BaO3Pt (C2/m); r2SCAN; mean Bader basin volume (Ba) 22.7 Å³; mean Bader basin volume (Pt) 12.8 Å³; mean Bader basin volume (O) 12.5 Å³
BiInSn2 (P4/mmm); r2SCAN+rVV10; mean Bader basin volume (In) 25.3 Å³; mean Bader basin volume (Sn) 27.8 Å³; mean Bader basin volume (Bi) 30.8 Å³
Bi2F12Mn (P1); r2SCAN+U; mean Bader basin volume (Bi) 14.4 Å³; mean Bader basin volume (Mn) 6.3 Å³; mean Bader basin volume (F) 13.8 Å³
AuMn2Rh (Pmmm); r2SCAN; mean Bader basin volume (Mn) 11.0 Å³; mean Bader basin volume (Rh) 17.5 Å³; mean Bader basin volume (Au) 20.2 Å³
Ir3PtSi4Sr2 (P-4m2); r2SCAN; mean Bader basin volume (Sr) 16.2 Å³; mean Bader basin volume (Ir) 24.5 Å³; mean Bader basin volume (Pt) 22.1 Å³; mean Bader basin volume (Si) 12.3 Å³
AlCuGaSr (R3m); r2SCAN; mean Bader basin volume (Sr) 21.4 Å³; mean Bader basin volume (Cu) 23.9 Å³; mean Bader basin volume (Ga) 27.7 Å³; mean Bader basin volume (Al) 15.9 Å³
HfTiZn2In (Amm2); r2SCAN; mean Bader basin volume (Hf) 16.6 Å³; mean Bader basin volume (Ti) 13.0 Å³; mean Bader basin volume (Zn) 16.9 Å³; mean Bader basin volume (In) 23.8 Å³
O15Sr5Ti4Zr (P4/mmm); r2SCAN; mean Bader basin volume (Sr) 16.0 Å³; mean Bader basin volume (Zr) 9.2 Å³; mean Bader basin volume (Ti) 6.8 Å³; mean Bader basin volume (O) 13.0 Å³
Al2Ge2La (I4/mmm); r2SCAN; mean Bader basin volume (La) 23.6 Å³; mean Bader basin volume (Al) 9.5 Å³; mean Bader basin volume (Ge) 30.2 Å³
GaNi2Zn2 (C2/m); r2SCAN; mean Bader basin volume (Ni) 12.4 Å³; mean Bader basin volume (Zn) 11.8 Å³; mean Bader basin volume (Ga) 12.5 Å³
BaCuGaZn (R3m); r2SCAN; mean Bader basin volume (Ba) 31.5 Å³; mean Bader basin volume (Cu) 19.2 Å³; mean Bader basin volume (Zn) 19.9 Å³; mean Bader basin volume (Ga) 23.8 Å³
Ca2PtIn (P4/mmm); r2SCAN; mean Bader basin volume (Ca) 14.0 Å³; mean Bader basin volume (Pt) 32.5 Å³; mean Bader basin volume (In) 37.3 Å³